Simulation summary

formula & space group & method & result \\
\hline
BiAg5Y6 & Immm, orthorhombic & r²SCAN & electrons per atom (filled shells, Bi 6p) 3.8; band centre from the Fermi level (filled shells, Bi 6p) -3.22 eV \\
NiInGa & F-43m & r²SCAN & electrons per atom (filled shells, Ga 4s) 1.2; band centre from the Fermi level (filled shells, Ga 4s) -6.38 eV; electrons per atom (filled shells, Ga 4p) 2.2; band centre from the Fermi level (filled shells, Ga 4p) -3.38 eV \\
C12H13NO5 & P-1, triclinic & r²SCAN+rVV10 & electrons per atom (filled shells, C 2p) 2.7; band centre from the valence band top (filled shells, C 2p) -5.01 eV; electrons per atom (filled shells, H 1s) 0.6; band centre from the valence band top (filled shells, H 1s) -5.83 eV; electrons per atom (filled shells, O 2p) 4.6; band centre from the valence band top (filled shells, O 2p) -3.76 eV \\
RhSbTe & P213, cubic & r²SCAN & electrons per atom (filled shells, Te 5s) 1.8; band centre from the valence band top (filled shells, Te 5s) -11.72 eV; electrons per atom (filled shells, Te 5p) 4.1; band centre from the valence band top (filled shells, Te 5p) -3.49 eV \\
ordered W0.5Mo0.5MnP2 & P-6m2, hexagonal & r²SCAN & electrons per atom (filled shells, W 5d) 5.2; band centre from the Fermi level (filled shells, W 5d) -3.62 eV; electrons per atom (filled shells, Mo 4d) 5.4; band centre from the Fermi level (filled shells, Mo 4d) -3.33 eV; electrons per atom (filled shells, Mn 3d) 5.8; band centre from the Fermi level (filled shells, Mn 3d) -2.80 eV \\
TiAcO3Cl & C2/m, monoclinic & r²SCAN & electrons per atom (filled shells, O 2p) 4.8; band centre from the valence band top (filled shells, O 2p) -1.65 eV; electrons per atom (filled shells, Cl 3p) 5.4; band centre from the valence band top (filled shells, Cl 3p) -1.98 eV \\
ZnLa & Pnma, orthorhombic & r²SCAN & electrons per atom (filled shells, La 5d) 2.5; band centre from the Fermi level (filled shells, La 5d) -1.31 eV; electrons per atom (filled shells, La 4f) 0.1; band centre from the Fermi level (filled shells, La 4f) -0.93 eV; electrons per atom (filled shells, Zn 3d) 9.9; band centre from the Fermi level (filled shells, Zn 3d) -7.31 eV \\
RuTaY2Si2 & P-4m2, tetragonal & r²SCAN & electrons per atom (filled shells, Si 3p) 3.0; band centre from the Fermi level (filled shells, Si 3p) -3.01 eV \\
PaAg3Rb2Br12 & R-3m, rhombohedral & r²SCAN+rVV10 & electrons per atom (filled shells, Rb 4p) 6.0; band centre from the Fermi level (filled shells, Rb 4p) -11.06 eV; electrons per atom (filled shells, Ag 4d) 9.7; band centre from the Fermi level (filled shells, Ag 4d) -3.36 eV; electrons per atom (filled shells, Pa 6d) 2.6; electrons per atom (filled shells, Pa 5f) 1.6 \\
Y2ZrO5 & Pnma & r²SCAN & electrons per atom (filled shells, Y 4d) 1.2; band centre from the valence band top (filled shells, Y 4d) -2.64 eV; electrons per atom (filled shells, Zr 4d) 1.7; band centre from the valence band top (filled shells, Zr 4d) -3.08 eV; electrons per atom (filled shells, O 2p) 4.9; band centre from the valence band top (filled shells, O 2p) -2.04 eV \\
MoP4O12 & P-1, triclinic & r²SCAN+U & electrons per atom (filled shells, Mo 4d) 3.6; band centre from the valence band top (filled shells, Mo 4d) -3.89 eV; electrons per atom (filled shells, P 3p) 1.1; band centre from the valence band top (filled shells, P 3p) -6.63 eV; electrons per atom (filled shells, O 2p) 4.9; band centre from the valence band top (filled shells, O 2p) -4.01 eV \\
SnAuCu14 & Amm2, orthorhombic & r²SCAN & electrons per atom (filled shells, Cu 3d) 9.8; band centre from the Fermi level (filled shells, Cu 3d) -2.97 eV; electrons per atom (filled shells, Au 5d) 9.7; band centre from the Fermi level (filled shells, Au 5d) -5.74 eV; electrons per atom (filled shells, Sn 5s) 1.5; band centre from the Fermi level (filled shells, Sn 5s) -8.60 eV \\
K2TeF6 & P31c, trigonal & r²SCAN & electrons per atom (filled shells, F 2p) 5.7; band centre from the valence band top (filled shells, F 2p) -3.02 eV \\
CuLa2Si & Amm2, orthorhombic & r²SCAN & electrons per atom (filled shells, La 5d) 2.2; band centre from the Fermi level (filled shells, La 5d) -1.66 eV; electrons per atom (filled shells, La 4f) 0.1; band centre from the Fermi level (filled shells, La 4f) -1.30 eV; electrons per atom (filled shells, Cu 3d) 9.7; band centre from the Fermi level (filled shells, Cu 3d) -3.25 eV \\
HgCuPbO4 & Imma, orthorhombic & r²SCAN+U & electrons per atom (filled shells, Pb 6s) 1.0; band centre from the Fermi level (filled shells, Pb 6s) -7.30 eV; electrons per atom (filled shells, Pb 6p) 0.9; band centre from the Fermi level (filled shells, Pb 6p) -3.73 eV; electrons per atom (filled shells, Cu 3d) 9.2; band centre from the Fermi level (filled shells, Cu 3d) -3.25 eV \\
La2Cu2Al & C2/c & r²SCAN & electrons per atom (filled shells, Al 3p) 2.4; band centre from the Fermi level (filled shells, Al 3p) -1.90 eV \\
InMnAg2S4 & I-4, tetragonal & r²SCAN & electrons per atom (filled shells, In 5p) 1.6; electrons per atom (filled shells, S 3p) 4.8; band centre from the Fermi level (filled shells, S 3p) -3.04 eV \\
NiSm2BaO5 & Immm, orthorhombic & r²SCAN+U & electrons per atom (filled shells, O 2p) 5.1; band centre from the valence band top (filled shells, O 2p) -2.26 eV \\
RbH3P2O6 & P-1, triclinic & r²SCAN & electrons per atom (filled shells, O 2p) 5.0; band centre from the valence band top (filled shells, O 2p) -3.10 eV \\
Sr2Au2In & C2/c & r²SCAN & electrons per atom (filled shells, Au 5d) 9.8; band centre from the Fermi level (filled shells, Au 5d) -4.69 eV; electrons per atom (filled shells, In 5s) 1.6; band centre from the Fermi level (filled shells, In 5s) -5.40 eV; electrons per atom (filled shells, In 5p) 3.0; band centre from the Fermi level (filled shells, In 5p) -2.00 eV \\
IrRh3Sc4 & I4/mmm, tetragonal & r²SCAN & electrons per atom (filled shells, Sc 3d) 1.8; band centre from the Fermi level (filled shells, Sc 3d) -2.82 eV; electrons per atom (filled shells, Rh 4d) 8.4; band centre from the Fermi level (filled shells, Rh 4d) -2.95 eV; electrons per atom (filled shells, Ir 5d) 8.1; band centre from the Fermi level (filled shells, Ir 5d) -3.15 eV \\
TlMn(SeO4)2 & C2/m & r²SCAN & electrons per atom (filled shells, Se 4p) 1.4; band centre from the valence band top (filled shells, Se 4p) -6.63 eV; electrons per atom (filled shells, O 2p) 4.9; band centre from the valence band top (filled shells, O 2p) -3.59 eV \\
CaScBO4 & P21/m & r²SCAN & electrons per atom (filled shells, Sc 3d) 1.2; band centre from the valence band top (filled shells, Sc 3d) -2.89 eV; electrons per atom (filled shells, B 2p) 0.9; band centre from the valence band top (filled shells, B 2p) -4.92 eV; electrons per atom (filled shells, O 2p) 5.0; band centre from the valence band top (filled shells, O 2p) -2.68 eV \\
Cs3HClF & P21/m & r²SCAN+rVV10 & electrons per atom (filled shells, F 2p) 5.8; band centre from the valence band top (filled shells, F 2p) -2.96 eV \\
ordered BaIn0.5Ga1.5 & Cm, monoclinic & r²SCAN & electrons per atom (filled shells, Ba 5p) 5.9; band centre from the Fermi level (filled shells, Ba 5p) -14.12 eV; electrons per atom (filled shells, In 5s) 1.2; band centre from the Fermi level (filled shells, In 5s) -5.69 eV; electrons per atom (filled shells, In 5p) 2.4; band centre from the Fermi level (filled shells, In 5p) -2.53 eV \\
PbSr5O6 & C2/m, monoclinic & r²SCAN & electrons per atom (filled shells, Pb 6s) 1.8; band centre from the valence band top (filled shells, Pb 6s) -6.51 eV; electrons per atom (filled shells, Pb 6p) 1.2; band centre from the valence band top (filled shells, Pb 6p) -2.59 eV; electrons per atom (filled shells, O 2p) 5.3; band centre from the valence band top (filled shells, O 2p) -1.70 eV \\
Ga5Fe2Y4 & P2/m, monoclinic & r²SCAN & electrons per atom (filled shells, Ga 4p) 2.3; band centre from the Fermi level (filled shells, Ga 4p) -2.31 eV \\
V4GeAsN2 & P-6m2 & r²SCAN & electrons per atom (filled shells, V 3d) 3.8; band centre from the Fermi level (filled shells, V 3d) -2.69 eV; electrons per atom (filled shells, Ge 4s) 1.5; band centre from the Fermi level (filled shells, Ge 4s) -9.12 eV; electrons per atom (filled shells, Ge 4p) 2.9; band centre from the Fermi level (filled shells, Ge 4p) -3.69 eV \\
La3PdAg & C2/m & r²SCAN & electrons per atom (filled shells, Ag 4d) 9.7; band centre from the Fermi level (filled shells, Ag 4d) -5.28 eV \\
Pd4ScLa & Cmcm, orthorhombic & r²SCAN & electrons per atom (filled shells, Pd 4d) 9.3; band centre from the Fermi level (filled shells, Pd 4d) -3.33 eV \\
Pd2La2O7 & Fd-3m, cubic & r²SCAN & electrons per atom (filled shells, La 5d) 1.1; band centre from the valence band top (filled shells, La 5d) -3.01 eV; electrons per atom (filled shells, La 4f) 0.2; band centre from the valence band top (filled shells, La 4f) -2.02 eV; electrons per atom (filled shells, Pd 4d) 7.9; band centre from the valence band top (filled shells, Pd 4d) -3.51 eV \\
Ga3ZnRh4Y2 & P-4m2, tetragonal & r²SCAN & electrons per atom (filled shells, Y 4d) 1.8; band centre from the Fermi level (filled shells, Y 4d) -2.69 eV; electrons per atom (filled shells, Rh 4d) 8.5; band centre from the Fermi level (filled shells, Rh 4d) -2.50 eV; electrons per atom (filled shells, Zn 3d) 9.9; band centre from the Fermi level (filled shells, Zn 3d) -7.32 eV \\